First-principles data

Within a thermal average over PBEsol's bands (fitted to HSE06's), InZn2AgS4 (I-4, #82) (carriers: electrons) is found to have an electrons' conductivity mass on HSE06's bands of 0.198 mₑ.
ZnCu2SiTe2S2 (C2, #5) was studied in a thermal average over PBEsol's bands (fitted to HSE06's, with spin-orbit coupling), where its electrons' conductivity mass on HSE06's bands equals 0.206 mₑ.
SrBi2O6 (P-31m) was studied in a thermal average over PBEsol's bands (fitted to HSE06's), where its electrons' conductivity mass on HSE06's bands equals 0.431 mₑ.
Within a thermal average over PBEsol's bands (fitted to HSE06's), CdBaPF (P4/nmm, #129) is found to have an electrons' conductivity mass on HSE06's bands of 0.303 mₑ.
Within a thermal average over PBEsol's bands (fitted to HSE06's), barium zinc oxide (P3_121, #152) is found to have an electrons' conductivity mass on HSE06's bands of 0.400 mₑ.
Within a thermal average over PBEsol's bands (fitted to HSE06's), B3 magnesium monosulfide (carriers: both) is found to have an electrons' conductivity mass on HSE06's bands of 0.279 mₑ.
Within a thermal average over PBEsol's bands (fitted to HSE06's), dysprosium orthogallate (Pnma, #62) is found to have an electrons' conductivity mass on HSE06's bands of 0.433 mₑ.
Within a thermal average over PBEsol's bands (fitted to HSE06's), chalcopyrite SnMgAs2 is found to have an electrons' conductivity mass on HSE06's bands of 0.106 mₑ.
HgLi2SiTe4 (I-42m, #121) was studied in a thermal average over PBEsol's bands (fitted to HSE06's, with spin-orbit coupling), where its electrons' conductivity mass on HSE06's bands equals 0.185 mₑ.
Within a thermal average over PBEsol's bands (fitted to HSE06's), spinel cadmium aluminum oxide is found to have an electrons' conductivity mass on HSE06's bands of 0.354 mₑ.
zincblende zinc telluride was studied in a thermal average over PBEsol's bands (fitted to HSE06's, with spin-orbit coupling), where its electrons' conductivity mass on HSE06's bands equals 0.125 mₑ and its holes' conductivity mass on HSE06's bands equals 0.477 mₑ.
Within a thermal average over PBEsol's bands (fitted to HSE06's), InScO3 (R-3, #148) is found to have an electrons' conductivity mass on HSE06's bands of 0.458 mₑ and a holes' conductivity mass on HSE06's bands of 2.222 mₑ.
ZrMgN2 (I4_1/amd, #141) was studied in a thermal average over PBEsol's bands (fitted to HSE06's), where its electrons' conductivity mass on HSE06's bands equals 0.287 mₑ.
Within a thermal average over PBEsol's bands (fitted to HSE06's), LiNbO3-type ZnSnO3 (R3c) is found to have an electrons' conductivity mass on HSE06's bands of 0.246 mₑ.
Within a thermal average over PBEsol's bands (fitted to HSE06's), AlZn2AgO4 (I-42m, #121) is found to have an electrons' conductivity mass on HSE06's bands of 0.312 mₑ.
Within a thermal average over PBEsol's bands (fitted to HSE06's), molybdenum sulfoselenide (P-3m1, #164) is found to have an electrons' conductivity mass on HSE06's bands of 0.732 mₑ.
Within a thermal average over PBEsol's bands (fitted to HSE06's), chalcopyrite LISe is found to have an electrons' conductivity mass on HSE06's bands of 0.261 mₑ.
Within a thermal average over PBEsol's bands (fitted to HSE06's), rubidium niobate (P4mm, #99) is found to have an electrons' conductivity mass on HSE06's bands of 0.508 mₑ.
Within a thermal average over PBEsol's bands (fitted to HSE06's), SrNaP (P-62m, #189) is found to have an electrons' conductivity mass on HSE06's bands of 0.235 mₑ.
Within a thermal average over PBEsol's bands (fitted to HSE06's, with spin-orbit coupling), ordered Mg0.25Zn0.75Te (I-42m, #121) is found to have an electrons' conductivity mass on HSE06's bands of 0.145 mₑ.
HgCaO2 (R-3m, #166) was studied in a thermal average over PBEsol's bands (fitted to HSE06's, with spin-orbit coupling), where its electrons' conductivity mass on HSE06's bands equals 0.671 mₑ.
Cd2SiS4 (I-4, #82) (carriers: both) was studied in a thermal average over PBEsol's bands (fitted to HSE06's), where its electrons' conductivity mass on HSE06's bands equals 0.277 mₑ.
LaNa3O3 (Pm-3m, #221) was studied in a thermal average over PBEsol's bands (fitted to HSE06's), where its electrons' conductivity mass on HSE06's bands equals 0.462 mₑ.
AlZn2CuTe4 (I-42m, #121) was studied in a thermal average over PBEsol's bands (fitted to HSE06's), where its electrons' conductivity mass on HSE06's bands equals 0.143 mₑ.